Calculated properties

CaPd<sub>4</sub>In<sub>2</sub>Ga (space group R-3m) by r²SCAN -> electrons per atom (filled shells, Pd 4d) 9.4, band centre from the Fermi level (filled shells, Pd 4d) -3.25 eV, electrons per atom (filled shells, In 5s) 1.2, band centre from the Fermi level (filled shells, In 5s) -6.13 eV, electrons per atom (filled shells, In 5p) 2.2, band centre from the Fermi level (filled shells, In 5p) -2.99 eV
La<sub>2</sub>CoNi (space group R3m) by r2SCAN+rVV10 -> electrons per atom (filled shells, Ni 3d) 8.8, band centre from the Fermi level (filled shells, Ni 3d) -2.16 eV
Mg3Ni2Ga2 (space group Pbcm) by r²SCAN -> electrons per atom (filled shells, Ni 3d) 9.0, band centre from the Fermi level (filled shells, Ni 3d) -1.77 eV, electrons per atom (filled shells, Ga 4s) 1.5, band centre from the Fermi level (filled shells, Ga 4s) -6.63 eV, electrons per atom (filled shells, Ga 4p) 3.2, band centre from the Fermi level (filled shells, Ga 4p) -2.77 eV
DyTi<sub>2</sub>Ga<sub>4</sub> (space group I4/mmm) by r²SCAN -> electrons per atom (filled shells, Ga 4p) 2.3, band centre from the Fermi level (filled shells, Ga 4p) -3.05 eV
Sr<sub>2</sub>InRuO<sub>6</sub> (space group C2/m) by r²SCAN -> electrons per atom (filled shells, O 2p) 5.0, band centre from the valence band top (filled shells, O 2p) -2.60 eV
WSb<sub>2</sub>S (space group C2/m) by r²SCAN -> electrons per atom (filled shells, W 5d) 5.1, band centre from the Fermi level (filled shells, W 5d) -3.54 eV, electrons per atom (filled shells, Sb 5s) 1.7, band centre from the Fermi level (filled shells, Sb 5s) -9.54 eV, electrons per atom (filled shells, Sb 5p) 3.2, band centre from the Fermi level (filled shells, Sb 5p) -3.34 eV
YbBr<sub>3</sub> (space group R-3) by r2SCAN+rVV10 -> electrons per atom (filled shells, Yb 5d) 1.9, electrons per atom (filled shells, Yb 4f) 13.2, band centre from the valence band top (filled shells, Yb 4f) -1.58 eV, electrons per atom (filled shells, Br 4p) 5.3, band centre from the valence band top (filled shells, Br 4p) -1.37 eV
Y<sub>5</sub>Rh<sub>5</sub>Ga (space group Cmcm) by r²SCAN -> electrons per atom (filled shells, Y 4d) 1.9, band centre from the Fermi level (filled shells, Y 4d) -2.30 eV, electrons per atom (filled shells, Rh 4d) 8.5, band centre from the Fermi level (filled shells, Rh 4d) -2.46 eV, electrons per atom (filled shells, Ga 4s) 1.2, band centre from the Fermi level (filled shells, Ga 4s) -7.11 eV
CsDyMo2O8 (cesium dysprosium molybdenum oxide) (space group P2/c) by r²SCAN -> electrons per atom (filled shells, Cs 5p) 6.0, band centre from the valence band top (filled shells, Cs 5p) -5.95 eV, electrons per atom (filled shells, Dy 5d) 1.1, band centre from the valence band top (filled shells, Dy 5d) -2.97 eV, electrons per atom (filled shells, Mo 4d) 3.4, band centre from the valence band top (filled shells, Mo 4d) -3.74 eV
La<sub>6</sub>CN<sub>3</sub>F<sub>2</sub> (space group C2/m) by r²SCAN -> electrons per atom (filled shells, N 2p) 3.9, band centre from the Fermi level (filled shells, N 2p) -3.06 eV, electrons per atom (filled shells, F 2p) 5.5, band centre from the Fermi level (filled shells, F 2p) -8.11 eV
monoclinic Li<sub>2</sub>ZrO<sub>3</sub> (space group C2/c) by r²SCAN -> electrons per atom (filled shells, Zr 4d) 1.8, band centre from the valence band top (filled shells, Zr 4d) -2.75 eV, electrons per atom (filled shells, O 2p) 5.1, band centre from the valence band top (filled shells, O 2p) -1.65 eV
LiNiCo<sub>2</sub>F<sub>8</sub> (space group Cmmm) by r2SCAN+U -> electrons per atom (filled shells, Ni 3d) 8.1, band centre from the Fermi level (filled shells, Ni 3d) -2.67 eV, electrons per atom (filled shells, Co 3d) 6.9, band centre from the Fermi level (filled shells, Co 3d) -4.21 eV, electrons per atom (filled shells, F 2p) 5.7, band centre from the Fermi level (filled shells, F 2p) -4.17 eV
RaAlSi<sub>5</sub>O<sub>2</sub>N<sub>7</sub> (space group P1) by r²SCAN -> electrons per atom (filled shells, Al 3p) 0.8, band centre from the valence band top (filled shells, Al 3p) -4.26 eV, electrons per atom (filled shells, Si 3p) 1.1, band centre from the valence band top (filled shells, Si 3p) -5.10 eV, electrons per atom (filled shells, O 2p) 5.2, band centre from the valence band top (filled shells, O 2p) -4.37 eV
ScMn<sub>3</sub>C<sub>2</sub> (space group Amm2) by r²SCAN -> electrons per atom (filled shells, Sc 3d) 1.9, band centre from the Fermi level (filled shells, Sc 3d) -2.48 eV, electrons per atom (filled shells, Mn 3d) 5.6, band centre from the Fermi level (filled shells, Mn 3d) -2.65 eV, electrons per atom (filled shells, C 2p) 3.5, band centre from the Fermi level (filled shells, C 2p) -4.64 eV
Au<sub>14</sub>InGe (space group Amm2) by r²SCAN -> electrons per atom (filled shells, Au 5d) 9.7, band centre from the Fermi level (filled shells, Au 5d) -4.35 eV, electrons per atom (filled shells, In 5s) 1.3, band centre from the Fermi level (filled shells, In 5s) -6.18 eV, electrons per atom (filled shells, In 5p) 2.3, band centre from the Fermi level (filled shells, In 5p) -4.66 eV
C14H10Co2O10 (space group P-1) by r2SCAN+rVV10 -> electrons per atom (filled shells, O 2p) 4.4, band centre from the valence band top (filled shells, O 2p) -5.26 eV
Sc5CoGa2 (space group Pbam) by r²SCAN -> electrons per atom (filled shells, Sc 3d) 1.8, band centre from the Fermi level (filled shells, Sc 3d) -1.47 eV, electrons per atom (filled shells, Co 3d) 7.8, band centre from the Fermi level (filled shells, Co 3d) -2.12 eV, electrons per atom (filled shells, Ga 4s) 1.3, band centre from the Fermi level (filled shells, Ga 4s) -6.40 eV
NaPbGaF<sub>6</sub> (space group P312) by r²SCAN -> electrons per atom (filled shells, Ga 4p) 0.6, band centre from the valence band top (filled shells, Ga 4p) -3.87 eV, electrons per atom (filled shells, F 2p) 5.6, band centre from the valence band top (filled shells, F 2p) -2.52 eV
EuMnH<sub>5</sub> (space group Pnma) by r²SCAN -> electrons per atom (filled shells, H 1s) 1.1, band centre from the Fermi level (filled shells, H 1s) -5.29 eV
NaYAs<sub>2</sub>O<sub>7</sub> (space group C2) by r²SCAN -> electrons per atom (filled shells, Y 4d) 1.1, band centre from the valence band top (filled shells, Y 4d) -2.57 eV, electrons per atom (filled shells, As 4s) 0.5, band centre from the valence band top (filled shells, As 4s) -8.06 eV, electrons per atom (filled shells, As 4p) 1.2, band centre from the valence band top (filled shells, As 4p) -4.26 eV
TaFeSi (space group P21/m) by r²SCAN -> electrons per atom (filled shells, Ta 5d) 4.2, band centre from the Fermi level (filled shells, Ta 5d) -3.09 eV, electrons per atom (filled shells, Fe 3d) 6.8, band centre from the Fermi level (filled shells, Fe 3d) -2.74 eV, electrons per atom (filled shells, Si 3p) 3.1, band centre from the Fermi level (filled shells, Si 3p) -4.37 eV
LaPdF<sub>6</sub> (space group P-1) by r²SCAN -> electrons per atom (filled shells, La 5d) 0.8, band centre from the valence band top (filled shells, La 5d) -4.05 eV, electrons per atom (filled shells, La 4f) 0.2, band centre from the valence band top (filled shells, La 4f) -3.21 eV, electrons per atom (filled shells, Pd 4d) 7.9, band centre from the valence band top (filled shells, Pd 4d) -2.69 eV
Ta<sub>4</sub>Nb<sub>3</sub>Re (space group P4/mmm) by r²SCAN -> electrons per atom (filled shells, Ta 5d) 3.9, band centre from the Fermi level (filled shells, Ta 5d) -1.92 eV, electrons per atom (filled shells, Nb 4d) 4.3, band centre from the Fermi level (filled shells, Nb 4d) -1.73 eV, electrons per atom (filled shells, Re 5d) 6.0, band centre from the Fermi level (filled shells, Re 5d) -2.58 eV
Ni7Si3 (space group C2/m) by r²SCAN -> electrons per atom (filled shells, Ni 3d) 8.9, band centre from the Fermi level (filled shells, Ni 3d) -2.41 eV, electrons per atom (filled shells, Si 3p) 3.1, band centre from the Fermi level (filled shells, Si 3p) -5.20 eV
BaGeF (space group R-3m) by r²SCAN -> electrons per atom (filled shells, Ba 5p) 5.9, band centre from the Fermi level (filled shells, Ba 5p) -13.80 eV, electrons per atom (filled shells, Ge 4s) 1.5, band centre from the Fermi level (filled shells, Ge 4s) -8.26 eV, electrons per atom (filled shells, Ge 4p) 3.0, band centre from the Fermi level (filled shells, Ge 4p) -2.44 eV
Zn(HSeO<sub>3</sub>)<sub>2</sub> (space group P2<sub>1</sub>/c) by r²SCAN -> electrons per atom (filled shells, O 2p) 5.0, band centre from the valence band top (filled shells, O 2p) -2.87 eV
Cs2Na3TlO4 (space group P21/c) by r²SCAN -> electrons per atom (filled shells, Cs 5p) 5.9, band centre from the valence band top (filled shells, Cs 5p) -7.92 eV, electrons per atom (filled shells, Tl 6s) 1.0, band centre from the valence band top (filled shells, Tl 6s) -5.04 eV, electrons per atom (filled shells, Tl 6p) 0.9, band centre from the valence band top (filled shells, Tl 6p) -1.80 eV
Y2SiBr2 (space group P-3m1) by r2SCAN+rVV10 -> electrons per atom (filled shells, Y 4d) 1.9, electrons per atom (filled shells, Si 3p) 3.3, band centre from the valence band top (filled shells, Si 3p) -1.28 eV, electrons per atom (filled shells, Br 4p) 5.4, band centre from the valence band top (filled shells, Br 4p) -4.39 eV
Nd(OH)2Cl (space group P21/m) by r²SCAN -> electrons per atom (filled shells, Cl 3p) 5.5, band centre from the valence band top (filled shells, Cl 3p) -1.44 eV
KHgRhCl<sub>6</sub> (space group P-31c) by r2SCAN+rVV10 -> electrons per atom (filled shells, K 3p) 6.0, band centre from the valence band top (filled shells, K 3p) -12.04 eV, electrons per atom (filled shells, Hg 5d) 10, band centre from the valence band top (filled shells, Hg 5d) -5.49 eV, electrons per atom (filled shells, Rh 4d) 7.6, band centre from the valence band top (filled shells, Rh 4d) -2.02 eV
Pd<sub>5</sub>AuGa<sub>6</sub> (space group Cmmm) by r²SCAN -> electrons per atom (filled shells, Pd 4d) 9.3, band centre from the Fermi level (filled shells, Pd 4d) -3.64 eV, electrons per atom (filled shells, Au 5d) 9.5, band centre from the Fermi level (filled shells, Au 5d) -5.57 eV, electrons per atom (filled shells, Ga 4s) 1.1, band centre from the Fermi level (filled shells, Ga 4s) -7.27 eV
CaIr2GaGe (space group P4/nmm) by r²SCAN -> electrons per atom (filled shells, Ir 5d) 8.2, band centre from the Fermi level (filled shells, Ir 5d) -2.88 eV, electrons per atom (filled shells, Ga 4s) 1.2, band centre from the Fermi level (filled shells, Ga 4s) -7.04 eV, electrons per atom (filled shells, Ga 4p) 2.2, band centre from the Fermi level (filled shells, Ga 4p) -3.89 eV